Simulation summary

At the transition-state theory on rev-vdW-DF2//r2SCAN+rVV10 level, the reaction MoCl5 → MoCl4* + Cl* at a full inhibitor layer of iodoethane (bound by EtI → C2H4* + I* + ½ H2; 2.7 per nm²), less one molecule per cell, on bare W(110) surface (surface cell area 1.48 nm², p = 10 Pa) (remark: not checked against measurements; an unconfirmed saddle; its electronic state is in doubt; the inhibitors move aside, over an unknown barrier; the reference layer relaxed to a lower form; with estimated vibrations) shows a log10 of the back-reaction rate constant in s⁻¹ at 400 °C of 10.8. According to r2SCAN, an O atom (bonded to 1 In, 1 Ga and 1 Zn; 3.32 Å from the defect) at an O vacancy holding one H (charge +1; as H on metal; the missing O was bonded to 1 In, 1 Ga and 1 Zn; nearest metals Ga at 1.8 Å, In at 2.1 Å, Zn at 2.4 Å, In at 3.2 Å and Zn at 3.3 Å) in amorphous In-Ga-Zn oxide (In:Ga:Zn = 4:2:3) (remark: not checked against measurements; a learned potential made the glass; without the cell's charged background, about 0.2 eV higher per unit of positive charge; with the core hole its sign may differ) has an O 1s binding energy shift in the initial-state approximation, relative to the O mean in the pristine film of 0.11 eV and a defect-induced initial-state shift in the O 1s binding energy of the same atom of 0.33 eV. According to r2SCAN + Boltzmann transport with a constant mean free path, Pd3Tl2Se2 (space group R-3m) (r2SCAN structure) (remark: this method missed its lab check; the bands' parts of the mean Hall coefficient nearly cancel, so unequal scattering could change even its sign) has a single-band carrier concentration at 295 K from the absolute value of the mean RH of 5.93 ×10²² cm⁻³ and a Hall mobility per nm of mean free path at 295 K of 0.466 cm² V⁻¹ s⁻¹. According to LAK on r2SCAN geometries, a Ga atom (bonded to 4 O; 2.68 Å from the defect) at an O vacancy (charge +2; the missing O was bonded to 2 In and 1 Ga; nearest metals In at 2.1 Å, In at 2.3 Å, Ga at 2.7 Å, Ga at 3.3 Å and Ga at 3.9 Å) in low-density amorphous InGaZnO₄ (4.75 g/cm³) (remark: such values missed their lab check; a learned potential made the glass) has a C_Q (e²qQ/h) of ⁷¹Ga of 13.9 MHz. At the r2SCAN level, a Ge-for-Si substitution neighboring a P-for-Si substitution in beta-N₄Si₃ (in the q = -1 charge state) shows a mean QTAIM charge q(N) of 2 atoms 5.0 Å from the centre of the defect of -2.34 e. At the r2SCAN level, an O atom (bonded to 1 In and 2 Ga; 3.26 Å from the defect) at interstitial H (charge +1; as a hydroxyl; nearest metals Ga at 2.4 Å, In at 2.6 Å, Ga at 2.9 Å, In at 3.0 Å and In at 3.2 Å) in amorphous In-Ga-O with In:Ga = 1:1 (remark: not checked against measurements; a learned potential made the glass; without the cell's charged background, about 0.2 eV higher per unit of positive charge; with the core hole its sign may differ) shows an O 1s binding energy shift in the initial-state approximation, relative to the O mean in the pristine film of -0.17 eV and a defect-induced initial-state shift in the O 1s binding energy of the same atom of 0.02 eV. At the scalar-relativistic r2SCAN level, an isolated system of one neutral helium atom and one neutral magnesium atom (most stable electronic state found within the spin-unrestricted approach) shows a ⟨S**2⟩ at r = 0.6 Å of 0.00, a ⟨S**2⟩ at r = 0.7 Å of 0.00, a ⟨S**2⟩ at r = 0.8 Å of 0.00, a ⟨S**2⟩ at r = 0.9 Å of 0.00, a ⟨S**2⟩ at r = 1 Å of 0.00 and a ⟨S**2⟩ at r = 1.1 Å of 0.00. At the r2SCAN+rVV10 level, wz-AlN with a cation-site La concentration of 16.7% (biaxially strained (+1%) (0001) film, single Al₄₀La₈N₄₈ SQS, coherent polarization reversal through the layered hexagonal phase) shows an average volume per cation in the transition-state structure of 23.30 Å3, a c/a ratio at the transition state of 1.528 and a calculated band-gap energy (at the transition state) of 2.44 eV. At the r2SCAN level, near-interfacial V_O in an amorphous HfO₂/In₃GaZn₂O₈ bilayer, both layers amorphous (5.5 Å from interface 2 in a-In₃GaZn₂O₈, coordinated by 1 Ga, 1 In and 1 Zn) (remark: one site in one model; shallow levels aren't counted; a nearby site is lower; a lower state of another sort isn't counted; a lower structure may be missing) shows a charge state stable throughout the band gap of amorphous In₃GaZn₂O₈ of 2 e. According to transition-state theory on r2SCAN+rVV10, a single Cu adatom on Mo(110) with 0.25 ML Zn substituted into the top layer (remark: not checked against measurements; the added element's arrangement is assumed) has a hopping rate per path in the easiest direction at 25 °C of 340000 s⁻¹, a hopping rate per path in the easiest direction at 100 °C of 7.8e+06 s⁻¹, a hopping rate per path in the easiest direction at 250 °C of 2.8e+08 s⁻¹ and a hopping rate per path in the easiest direction at 400 °C of 2e+09 s⁻¹. At the PBE0-D3(BJ)//ωB97X-D3(BJ) level, gaseous WCp (name: (cyclopentadienyl)tungsten) (remark: not checked against measurements; a ground state's spin is unsure; a structure keeps a stray imaginary mode; the ion may have a lower form) shows a first adiabatic ionization energy of 6.23 eV. According to HSE06 on r2SCAN geometries, an O atom (bonded to 2 In and 1 Ga; 3.62 Å from the defect) at an O vacancy (charge +2; the missing O was bonded to 1 In, 1 Ga and 1 Zn; nearest metals In at 2.8 Å, Zn at 2.9 Å, Ga at 3.1 Å, In at 3.3 Å and Ga at 3.5 Å) in non-crystalline In–Ga–Zn oxide with [In]:[Ga]:[Zn] = 2:3:1 (remark: such values missed their lab check; a learned potential made the glass; includes a lasting rearrangement of the glass) has a ¹⁷O quadrupole coupling C_Q (eQV_zz/h) of 5.41 MHz.